First-principles data

[BEEF-vdW on rescaled rev-vdW-DF2 geometries] H in place of one Ir atom 2.2 Å below the stepped Ir(211) surface, H sits at the side of the vacancy, whose formation is included (remark: the same calculation in rev-vdW-DF2 missed its lab check on pure metals; metastable, as the impurity lies lower away from the site): substitution energy (H taken from gaseous ½ H2, Ir returned to solid Ir) = 1.38 eV, segregation energy (from the like site 4.6 Å deep, negative if this site is favored) = -0.74 eV
[r2SCAN+rVV10 on rescaled rev-vdW-DF2 geometries] one W atom filling a single Si vacancy 3.4 Å beneath the Si/Ti-terminated (210) facet of TiSi, b < c < a setting (remark: the same calculation in rev-vdW-DF2 missed its lab check on pure metals): substitution energy (W taken from solid W, Si returned to solid Si) = 3.34 eV, segregation energy (from the like site 5.0 Å deep, negative if this site is favored) = -0.07 eV
[BEEF-vdW on rescaled rev-vdW-DF2 geometries] Zn_Si in C54-TiSi2(131) (Si/Ti termination, site depth 2.8 Å), unit cell with a < b < c (remark: the same calculation in rev-vdW-DF2 missed its lab check on pure metals): substitution energy (Zn taken from solid Zn, Si returned to solid Si) = 1.12 eV, segregation energy (from the like site 4.6 Å deep, negative if this site is favored) = -0.02 eV
[RPBE on rescaled rev-vdW-DF2 geometries] Nb substituting for one Ni atom at a depth of 2.1 Å in Al/Ni-terminated NiAl(110) (remark: the same calculation in rev-vdW-DF2 missed its lab check on pure metals): substitution energy (Nb taken from solid Nb, Ni returned to ferromagnetic solid Ni) = 2.14 eV, segregation energy (from the like site 4.2 Å deep, negative if this site is favored) = 0.01 eV
[BEEF-vdW on rescaled rev-vdW-DF2 geometries] single zinc atom substituted into the ruthenium lattice 4.4 Å beneath the (10-11) face (remark: the same calculation in rev-vdW-DF2 missed its lab check on pure metals): substitution energy (Zn taken from solid Zn, Ru returned to solid Ru) = 0.43 eV
[r2SCAN+rVV10 on rescaled rev-vdW-DF2 geometries] Sn substituting for one Ru atom at a depth of 4.2 Å in Al/Ru-terminated RuAl(110) (remark: the same calculation in rev-vdW-DF2 missed its lab check on pure metals; the slab may have a lower magnetic state): substitution energy (Sn taken from solid α-Sn, Ru returned to solid Ru) = 1.28 eV
[r2SCAN+rVV10 on rescaled rev-vdW-DF2 geometries] one Pd atom filling a single Al vacancy 4.3 Å beneath the Al/Rh-terminated (110) facet of RhAl (remark: the same calculation in rev-vdW-DF2 missed its lab check on pure metals): substitution energy (Pd taken from solid Pd, Al returned to solid Al) = 2.79 eV
[BEEF-vdW on rescaled rev-vdW-DF2 geometries] Pd in place of one Si atom 4.5 Å below the Si-terminated CoSi2(111) surface (remark: the same calculation in rev-vdW-DF2 missed its lab check on pure metals; the thin clean slab is slightly more stable with its upper planes slid): substitution energy (Pd taken from solid Pd, Si returned to solid Si) = 0.87 eV, segregation energy (from the like site 6.1 Å deep, negative if this site is favored) = -0.01 eV
[rev-vdW-DF2] Sb in place of one Ni atom 3.3 Å below the Ni/Si-terminated NiSi(010) surface, axes b < a < c (remark: this method missed its lab check on pure metals; metastable, as a structure with a displaced host atom lies over 1 eV lower): substitution energy (Sb taken from gaseous SbH3 minus 3/2 H2, Ni returned to ferromagnetic solid Ni) = 2.89 eV, segregation energy (from the like site 5.0 Å deep, negative if this site is favored) = -0.19 eV
[rev-vdW-DF2] single scandium atom substituted into the copper lattice 4.1 Å beneath the (111) face (remark: this method missed its lab check on pure metals): substitution energy (Sc taken from solid Sc, Cu returned to solid Cu) = -0.22 eV
[r2SCAN+rVV10 on rescaled rev-vdW-DF2 geometries] Nb substituting for one Mo atom 0.7 Å beneath the stepped Mo(321) surface (remark: the same calculation in rev-vdW-DF2 missed its lab check on pure metals): substitution energy (Nb taken from solid Nb, Mo returned to solid Mo) = -0.56 eV, segregation energy (from the like site 4.0 Å deep, negative if this site is favored) = -0.15 eV
[r²SCAN] substitutional La on the Zr site in amorphous Ru50Zr50, avg. over sites (remark: not checked against measurements; a learned potential made the glass; only 1 site gave a value): substitution energy (against bulk La and bulk Zr) = 1.18 eV
[r2SCAN+rVV10 on rescaled rev-vdW-DF2 geometries] TiN(100) with Ga in place of one N atom 2.1 Å below the surface (remark: the same calculation in rev-vdW-DF2 missed its lab check on pure metals; run without spin, though it may be magnetic): substitution energy (Ga taken from gaseous GaH3 minus 3/2 H2, N returned to gaseous NH3 minus 3/2 H2) = 5.00 eV, segregation energy (from the like site 4.3 Å deep, negative if this site is favored) = -0.36 eV
[BEEF-vdW on rescaled rev-vdW-DF2 geometries] substitutional Sc on the Si site 4.5 Å below the Mo/Si-terminated (110) surface of tetragonal MoSi2 (remark: the same calculation in rev-vdW-DF2 missed its lab check on pure metals): substitution energy (Sc taken from solid Sc, Si returned to solid Si) = 1.18 eV
[rev-vdW-DF2] Rh in place of one W atom 3.1 Å below the Si-terminated tetragonal WSi2(112) surface (remark: this method missed its lab check on pure metals): substitution energy (Rh taken from solid Rh, W returned to solid W) = -0.25 eV, segregation energy (from the like site 5.1 Å deep, negative if this site is favored) = -0.31 eV
[RPBE on rescaled rev-vdW-DF2 geometries] Sc substituting for one Ir atom at a depth of 2.3 Å in Al/Ir-terminated IrAl(110) (remark: the same calculation in rev-vdW-DF2 missed its lab check on pure metals): substitution energy (Sc taken from solid Sc, Ir returned to solid Ir) = 0.39 eV, segregation energy (from the like site 4.4 Å deep, negative if this site is favored) = -0.96 eV